DFT results

hafnium(IV) silicate (HfSiO4) (space group I41/amd), Y_Hf–Va_O complex, charge 0, spin 1/2, about Cs symmetry, nucleus: Si with 3 O at 1.61 to 1.62 Å, with the most spin; PBEsol on HSE06 geometries (remark: this charge is never the stable one; the isotropic part lacks core polarization); ²⁹Si isotropic hyperfine coupling constant: -522 MHz; ²⁹Si dipolar hyperfine coupling T (A∥ = a_iso + 2T): -39.7 MHz
amorphous indium gallium zinc oxide with an atomic ratio of In:Ga:Zn = 4:1:1, O atom (of a hydroxyl; neighbours Ga at 1.93 Å (which has 5 O), In at 2.25 Å (6 O); H at 0.971 Å; 0.97 Å from the defect) at interstitial H (charge +1; as a hydroxyl; nearest metals Ga at 2.3 Å, Ga at 2.6 Å, In at 2.7 Å, Zn at 3.2 Å and In at 3.2 Å); r²SCAN (remark: such values missed their lab check; a learned potential made the glass; the sign means little, as η is near 1); ¹⁷O quadrupole coupling C_Q (eQV_zz/h): -6.23 MHz; electric-field-gradient (EFG) asymmetry η: 0.99